Relaxed structures from a DFT study of Ti on Ga's site at the As core of the Lomer edge dislocation in GaAs (F-43m)

They can include metastable forms and reference structures, such as a clean host or a free molecule. Learned potentials proposed many of the starting structures, and made any amorphous part.

The defect in the dipole's cell (As280Ga279Ti, charge +1, net moment 0.4 μB), relaxed in r2SCAN:
560
Lattice="19.9079 -20.1493 -2.0116 19.9108 20.1493 1.9971 0 0 16.0337" pbc="T T T"
Ga 19.967 -17.996 -0.005
As 22.057 -16.561 -0.009
As 18.104 -16.487 0
Ga 24.436 -12.285 -0.01
Ga 20.447 -12.246 -0.009
Ga 16.549 -12.141 -0.008
Ga 12.633 -11.977 -0.007
As 26.513 -10.886 -0.011
As 18.535 -10.753 -0.008
As 22.459 -10.811 -0.01
As 10.617 -10.672 -0.005
As 14.64 -10.677 -0.008
Ga 8.625 -6.673 -0.002
Ga 12.6 -6.674 -0.008
Ga 16.503 -6.564 -0.008
Ga 20.372 -6.478 -0.009
Ga 24.378 -6.471 -0.01
Ga 28.46 -6.384 -0.011
Ga 32.574 -6.374 -0.012
As 10.614 -5.363 -0.004
As 6.72 -5.224 -0.002
As 14.507 -5.224 -0.007
As 18.359 -5.037 -0.008
As 22.319 -5.028 -0.009
As 26.352 -4.977 -0.01
As 34.678 -4.959 -0.013
As 30.511 -4.858 -0.012
Ga 9.397 -1.242 -0.004
Ga 11.83 -1.244 -0.004
Ga 5.557 -0.824 -0.002
Ga 15.677 -0.824 -0.006
Ga 1.559 -0.741 -0.001
Ga 19.691 -0.743 -0.007
Ga 23.724 -0.699 -0.009
Ti 33.353 -0.675 -0.012
Ga 37.356 -0.654 -0.015
Ga 27.819 -0.617 -0.011
As 19.554 -19.399 1.995
Ga 18.305 -15.083 2.004
Ga 22.265 -15.14 1.996
As 20.339 -13.665 1.998
As 24.352 -13.738 1.994
As 16.477 -13.519 1.995
Ga 18.535 -9.361 1.996
Ga 22.459 -9.368 1.995
Ga 26.5 -9.397 1.994
Ga 30.523 -9.403 1.993
Ga 10.615 -9.33 1.999
Ga 14.631 -9.331 1.995
As 8.606 -8.015 2.002
As 12.626 -8.015 1.997
As 16.582 -7.932 1.996
As 20.474 -7.9 1.995
As 24.465 -7.93 1.994
As 28.508 -7.879 1.994
Ga 10.609 -4.033 2
Ga 6.836 -3.864 2.003
Ga 14.387 -3.864 1.997
Ga 18.163 -3.626 1.996
Ga 22.13 -3.598 1.996
Ga 26.214 -3.523 1.995
Ga 34.806 -3.496 1.995
Ga 30.481 -3.392 2.012
As 8.786 -2.516 1.998
As 12.438 -2.518 2.002
As 5.114 -2.214 2.002
As 16.113 -2.214 1.998
As 20.049 -2.148 1.997
As 24.055 -2.118 1.995
As 36.987 -2.099 1.98
As 28.21 -2.026 1.996
As 32.742 -2.038 2.033
Ga 8.188 1.907 2.001
Ga 13.043 1.906 2.001
Ga 4.063 2.099 2.003
Ga 17.176 2.096 1.998
Ga 21.191 2.145 1.997
Ga 25.131 2.204 1.994
Ga 35.971 2.238 1.99
Ga 28.793 2.675 1.986
Ga 32.272 2.655 1.973
As 10.618 3.104 2.001
As 6.248 3.466 2
As 14.99 3.461 2.001
As 19.096 3.582 1.999
As 23.069 3.637 1.997
As 26.772 3.932 1.994
As 34.286 3.926 1.986
As 30.538 4.26 1.984
Ga 8.602 7.717 2.001
Ga 12.633 7.718 2
Ga 16.706 7.864 2
Ga 20.697 7.899 1.999
Ga 24.593 8.008 1.996
Ga 28.512 8.169 1.992
As 10.617 9.242 2
As 14.628 9.265 2
As 18.684 9.336 2
As 22.607 9.396 1.997
As 26.505 9.47 1.995
Ga 24.634 13.585 1.997
Ga 16.751 13.692 1.999
Ga 20.763 13.675 1.998
As 18.815 15.127 1.998
As 22.778 15.112 1.997
Ga 19.95 -18.001 3.999
As 22.045 -16.565 3.998
As 18.074 -16.507 4
Ga 24.435 -12.286 3.998
Ga 20.447 -12.246 4.002
Ga 16.547 -12.142 3.999
Ga 12.632 -11.979 4.001
As 26.513 -10.887 3.998
As 18.533 -10.754 4
As 22.458 -10.811 3.999
As 10.616 -10.673 4.002
As 14.638 -10.677 4
Ga 8.626 -6.674 4.007
Ga 12.6 -6.674 4.001
Ga 16.503 -6.564 4
Ga 20.372 -6.478 4
Ga 24.378 -6.471 3.999
Ga 28.458 -6.391 4.004
Ga 32.577 -6.378 3.996
As 10.614 -5.364 4.004
As 6.721 -5.225 4.007
As 14.507 -5.225 4.002
As 18.359 -5.037 4
As 22.319 -5.028 4
As 26.354 -4.978 3.999
As 34.687 -4.965 3.995
As 30.508 -4.873 4.01
Ga 9.394 -1.242 4.004
Ga 11.828 -1.243 4.004
Ga 5.549 -0.824 4.006
Ga 15.678 -0.824 4.002
Ga 1.537 -0.741 4.006
Ga 19.693 -0.743 4.001
Ga 23.729 -0.699 4
Ga 37.318 -0.691 3.991
Ga 27.819 -0.62 4
Ga 33.22 -0.621 4.017
As 7.747 0.525 4.003
As 13.482 0.523 4.006
As 3.675 0.695 4.006
As 17.556 0.693 4.003
As 21.587 0.745 4.001
As 25.623 0.818 4
As 35.429 0.831 3.985
As 29.282 1.345 3.996
As 31.769 1.35 3.997
Ga 10.618 4.632 4.005
Ga 6.408 4.909 4.005
Ga 14.827 4.906 4.005
Ga 18.881 5.006 4.003
Ga 22.849 5.053 4.001
Ga 26.68 5.304 3.997
Ga 34.373 5.302 3.99
Ga 30.534 5.567 3.988
As 8.585 6.212 4.005
As 12.651 6.212 4.004
As 16.792 6.408 4.005
As 20.811 6.475 4.003
As 24.666 6.632 4
As 28.523 6.83 3.993
As 32.537 6.837 3.993
Ga 14.638 10.757 4.003
Ga 18.68 10.784 4.003
Ga 22.604 10.789 4.001
Ga 26.51 10.817 3.999
As 16.671 12.225 4.001
As 24.559 12.216 4
As 12.627 12.275 4.003
As 20.664 12.25 4.002
Ga 22.973 16.523 4.002
Ga 19 16.561 3.999
As 21.089 18.005 3.999
As 19.552 -19.401 6.004
Ga 18.293 -15.094 6.003
Ga 22.26 -15.142 6.002
As 20.331 -13.672 6.003
As 24.348 -13.741 6.001
As 16.477 -13.516 6.005
Ga 18.534 -9.362 6.004
Ga 22.459 -9.367 6.003
Ga 26.499 -9.399 6.004
Ga 10.615 -9.332 6.008
Ga 14.63 -9.333 6.004
As 8.606 -8.016 6.01
As 12.625 -8.016 6.006
As 16.581 -7.933 6.005
As 20.473 -7.901 6.004
As 24.466 -7.93 6.003
As 28.508 -7.883 6.006
Ga 10.61 -4.033 6.008
Ga 6.837 -3.864 6.011
Ga 14.388 -3.864 6.005
Ga 18.164 -3.626 6.004
Ga 22.133 -3.597 6.004
Ga 26.22 -3.522 6.002
Ga 34.831 -3.515 6.003
Ga 30.518 -3.363 6.003
As 8.786 -2.516 6.007
As 12.438 -2.517 6.01
As 5.114 -2.215 6.01
As 16.113 -2.214 6.006
As 20.051 -2.148 6.005
As 24.059 -2.117 6.004
As 36.99 -2.111 5.997
As 28.221 -2.023 6.003
As 32.827 -2.024 6.014
Ga 8.184 1.907 6.008
Ga 13.043 1.906 6.009
Ga 4.054 2.098 6.01
Ga 17.176 2.096 6.007
Ga 21.191 2.145 6.005
Ga 25.13 2.206 6.004
Ga 35.924 2.209 5.995
Ga 28.793 2.682 6.001
Ga 32.26 2.686 6.002
As 10.616 3.103 6.009
As 6.242 3.464 6.008
As 14.989 3.461 6.01
As 19.096 3.582 6.008
As 23.068 3.638 6.006
As 26.77 3.934 6.003
As 34.283 3.937 5.999
As 30.525 4.28 6
Ga 8.602 7.717 6.009
Ga 12.633 7.718 6.008
Ga 16.706 7.864 6.008
Ga 20.697 7.899 6.006
Ga 24.593 8.008 6.004
Ga 28.513 8.167 5.998
As 10.617 9.242 6.008
As 14.628 9.265 6.008
As 18.684 9.336 6.007
As 22.607 9.396 6.006
As 26.506 9.469 6.002
Ga 24.636 13.584 6.006
Ga 16.76 13.688 6.004
Ga 20.765 13.675 6.006
As 18.818 15.128 6.004
As 22.78 15.111 6.005
Ga 19.95 -18.001 8.009
As 22.045 -16.565 8.006
As 18.074 -16.507 8.007
Ga 24.434 -12.287 8.005
Ga 20.446 -12.247 8.004
Ga 16.547 -12.142 8.011
Ga 12.632 -11.979 8.012
As 26.511 -10.89 8.005
As 18.533 -10.754 8.008
As 22.458 -10.812 8.005
As 10.616 -10.673 8.013
As 14.638 -10.677 8.009
Ga 8.626 -6.674 8.015
Ga 12.6 -6.674 8.009
Ga 16.504 -6.564 8.008
Ga 20.373 -6.478 8.007
Ga 24.38 -6.47 8.007
Ga 28.467 -6.381 8.006
Ga 32.581 -6.378 8.005
As 10.615 -5.364 8.012
As 6.721 -5.225 8.015
As 14.507 -5.224 8.01
As 18.36 -5.037 8.009
As 22.321 -5.028 8.008
As 26.357 -4.976 8.006
As 34.692 -4.975 8.004
As 30.523 -4.856 8.005
Ga 9.394 -1.241 8.012
Ga 11.828 -1.243 8.013
Ga 5.548 -0.824 8.015
Ga 15.678 -0.823 8.01
Ga 1.536 -0.741 8.016
Ga 19.694 -0.743 8.009
Ga 23.73 -0.699 8.008
Ga 37.321 -0.695 8.003
Ga 27.82 -0.62 8.007
Ga 33.236 -0.613 8.004
As 7.746 0.525 8.012
As 13.482 0.523 8.014
As 3.674 0.695 8.015
As 17.556 0.693 8.011
As 21.588 0.745 8.009
As 25.623 0.818 8.009
As 35.43 0.824 8.002
As 29.283 1.345 8.006
As 31.77 1.348 8.005
Ga 10.617 4.632 8.013
Ga 6.405 4.908 8.013
Ga 14.826 4.906 8.013
Ga 18.88 5.006 8.011
Ga 22.848 5.054 8.01
Ga 26.679 5.306 8.007
Ga 34.375 5.308 8.003
Ga 30.527 5.58 8.005
As 8.583 6.211 8.013
As 12.651 6.211 8.013
As 16.792 6.408 8.013
As 20.811 6.476 8.012
As 24.665 6.632 8.009
As 28.517 6.838 8.006
As 32.536 6.839 8.004
Ga 10.617 10.746 8.013
Ga 14.64 10.756 8.012
Ga 18.681 10.783 8.011
Ga 22.604 10.789 8.01
Ga 26.512 10.813 8.009
As 16.673 12.224 8.009
As 24.561 12.214 8.009
As 12.629 12.274 8.012
As 20.665 12.251 8.01
Ga 22.975 16.523 8.009
Ga 19.007 16.557 8.01
As 21.09 18.004 8.008
As 19.554 -19.399 10.013
Ga 18.305 -15.083 10.004
Ga 22.264 -15.14 10.009
As 20.339 -13.665 10.008
As 24.352 -13.739 10.009
As 16.476 -13.519 10.015
Ga 18.535 -9.361 10.012
Ga 22.459 -9.368 10.01
Ga 26.499 -9.4 10.008
Ga 10.615 -9.33 10.017
Ga 14.631 -9.332 10.013
As 8.606 -8.015 10.019
As 12.626 -8.015 10.014
As 16.582 -7.932 10.013
As 20.474 -7.901 10.012
As 24.466 -7.931 10.01
As 28.508 -7.884 10.006
Ga 10.61 -4.032 10.016
Ga 6.837 -3.864 10.019
Ga 14.388 -3.864 10.013
Ga 18.164 -3.626 10.013
Ga 22.133 -3.598 10.012
Ga 26.22 -3.522 10.011
Ga 34.831 -3.515 10.006
Ga 30.518 -3.363 10.008
As 8.786 -2.516 10.015
As 12.438 -2.517 10.019
As 5.114 -2.215 10.019
As 16.113 -2.214 10.015
As 20.051 -2.148 10.014
As 24.059 -2.118 10.012
As 36.99 -2.111 10.008
As 28.221 -2.023 10.01
As 32.827 -2.024 9.995
Ga 8.184 1.907 10.017
Ga 13.043 1.906 10.017
Ga 4.054 2.098 10.019
Ga 17.176 2.096 10.015
Ga 21.191 2.145 10.014
Ga 25.13 2.206 10.013
Ga 35.924 2.209 10.009
Ga 28.793 2.682 10.011
Ga 32.261 2.686 10.008
As 10.616 3.103 10.017
As 6.242 3.464 10.016
As 14.989 3.461 10.018
As 19.096 3.582 10.016
As 23.068 3.638 10.015
As 26.77 3.934 10.011
As 34.283 3.937 10.008
As 30.526 4.28 10.01
Ga 8.602 7.716 10.017
Ga 12.633 7.717 10.017
Ga 16.706 7.864 10.017
Ga 20.697 7.9 10.016
Ga 24.593 8.008 10.014
Ga 28.513 8.166 10.015
As 10.618 9.241 10.017
As 14.629 9.265 10.016
As 18.683 9.337 10.016
As 22.607 9.396 10.015
As 26.506 9.469 10.015
Ga 24.636 13.584 10.013
Ga 16.762 13.682 10.016
Ga 20.766 13.674 10.015
As 18.819 15.126 10.014
As 22.78 15.111 10.013
Ga 19.967 -17.996 12.013
As 22.057 -16.561 12.014
As 18.104 -16.488 12.007
Ga 24.436 -12.285 12.014
Ga 20.447 -12.246 12.014
Ga 16.549 -12.141 12.017
Ga 12.633 -11.977 12.02
As 26.513 -10.887 12.014
As 18.535 -10.754 12.016
As 22.459 -10.812 12.014
As 10.617 -10.672 12.021
As 14.64 -10.677 12.017
Ga 8.626 -6.673 12.023
Ga 12.6 -6.674 12.018
Ga 16.504 -6.564 12.016
Ga 20.372 -6.478 12.016
Ga 24.378 -6.471 12.014
Ga 28.458 -6.391 12.008
Ga 32.577 -6.378 12.014
As 10.614 -5.364 12.021
As 6.721 -5.224 12.023
As 14.507 -5.224 12.018
As 18.359 -5.037 12.017
As 22.319 -5.028 12.016
As 26.353 -4.978 12.014
As 34.687 -4.966 12.013
As 30.508 -4.874 12
Ga 9.395 -1.242 12.021
Ga 11.828 -1.243 12.021
Ga 5.549 -0.824 12.023
Ga 15.678 -0.824 12.019
Ga 1.537 -0.741 12.025
Ga 19.693 -0.743 12.018
Ga 23.729 -0.699 12.016
Ga 37.318 -0.691 12.014
Ga 27.819 -0.62 12.013
Ga 33.22 -0.621 11.992
As 7.747 0.525 12.021
As 13.482 0.523 12.022
As 3.675 0.695 12.023
As 17.556 0.693 12.019
As 21.587 0.745 12.018
As 25.623 0.818 12.017
As 35.429 0.831 12.02
As 29.282 1.345 12.016
As 31.769 1.349 12.014
Ga 10.618 4.632 12.021
Ga 6.408 4.908 12.02
Ga 14.827 4.906 12.021
Ga 18.88 5.006 12.02
Ga 22.849 5.053 12.019
Ga 26.68 5.304 12.017
Ga 34.372 5.302 12.017
Ga 30.534 5.567 12.022
As 8.585 6.211 12.021
As 12.651 6.212 12.021
As 16.792 6.408 12.022
As 20.811 6.476 12.02
As 24.666 6.632 12.018
As 28.523 6.83 12.02
As 32.537 6.837 12.014
Ga 10.617 10.745 12.021
Ga 14.64 10.756 12.021
Ga 18.681 10.783 12.022
Ga 22.604 10.789 12.019
Ga 26.51 10.816 12.018
As 16.673 12.224 12.022
As 24.56 12.216 12.018
As 12.629 12.274 12.021
As 20.665 12.251 12.02
Ga 22.975 16.523 12.018
Ga 19.007 16.557 12.019
As 21.09 18.004 12.017
As 19.591 -19.392 14.021
Ga 18.305 -15.084 14.02
Ga 22.266 -15.139 14.019
As 20.339 -13.666 14.019
As 24.353 -13.738 14.018
As 16.479 -13.518 14.022
Ga 18.536 -9.361 14.021
Ga 22.459 -9.368 14.019
Ga 26.5 -9.397 14.018
Ga 10.615 -9.329 14.024
Ga 14.632 -9.331 14.021
As 8.605 -8.015 14.027
As 12.626 -8.015 14.022
As 16.582 -7.932 14.021
As 20.474 -7.9 14.02
As 24.465 -7.93 14.019
As 28.508 -7.879 14.017
Ga 10.609 -4.032 14.025
Ga 6.836 -3.864 14.028
Ga 14.388 -3.864 14.022
Ga 18.163 -3.626 14.021
Ga 22.131 -3.598 14.02
Ga 26.214 -3.523 14.018
Ga 34.806 -3.497 14.013
Ga 30.482 -3.391 13.998
As 8.786 -2.516 14.024
As 12.439 -2.518 14.027
As 5.114 -2.214 14.028
As 16.113 -2.214 14.023
As 20.049 -2.148 14.022
As 24.056 -2.118 14.021
As 36.987 -2.099 14.025
As 28.211 -2.026 14.017
As 32.744 -2.039 13.977
Ga 8.188 1.907 14.025
Ga 13.043 1.906 14.026
Ga 4.063 2.099 14.026
Ga 17.176 2.096 14.023
Ga 21.191 2.145 14.022
Ga 25.131 2.204 14.023
Ga 35.971 2.238 14.014
Ga 28.793 2.675 14.026
Ga 32.273 2.654 14.038
As 10.618 3.104 14.025
As 6.248 3.465 14.024
As 14.99 3.461 14.026
As 19.096 3.582 14.024
As 23.069 3.637 14.023
As 26.772 3.932 14.02
As 34.286 3.926 14.021
As 30.539 4.259 14.027
Ga 8.602 7.717 14.025
Ga 12.633 7.718 14.025
Ga 16.706 7.864 14.026
Ga 20.697 7.899 14.024
Ga 24.593 8.008 14.022
Ga 28.513 8.169 14.021
As 10.617 9.242 14.026
As 14.628 9.265 14.025
As 18.684 9.336 14.026
As 22.607 9.396 14.023
As 26.505 9.47 14.022
Ga 24.635 13.585 14.022
Ga 16.76 13.687 14.028
Ga 20.765 13.675 14.024
As 18.818 15.128 14.025
As 22.779 15.111 14.022
As 7.752 0.526 16.029
As 13.482 0.523 16.031
As 3.688 0.697 16.031
As 17.554 0.693 16.028
As 21.584 0.745 16.026
As 25.617 0.813 16.025
As 35.495 0.887 16.019
As 29.283 1.336 16.023
As 31.783 1.252 16.023
Ga 10.618 4.632 16.03
Ga 6.409 4.909 16.03
Ga 14.827 4.906 16.03
Ga 18.881 5.006 16.028
Ga 22.849 5.053 16.027
Ga 26.68 5.304 16.024
Ga 34.376 5.304 16.02
Ga 30.532 5.571 16.022
As 8.585 6.212 16.03
As 12.651 6.212 16.03
As 16.792 6.408 16.03
As 20.811 6.475 16.029
As 24.666 6.631 16.026
As 28.522 6.832 16.023
As 32.538 6.838 16.021
Ga 10.616 10.747 16.029
Ga 14.638 10.757 16.029
Ga 18.68 10.784 16.03
Ga 22.604 10.789 16.027
Ga 26.51 10.817 16.025
As 16.671 12.225 16.031
As 24.559 12.216 16.026
As 12.627 12.275 16.03
As 20.664 12.251 16.028
Ga 22.973 16.524 16.026
Ga 19 16.561 16.029
As 21.089 18.005 16.027
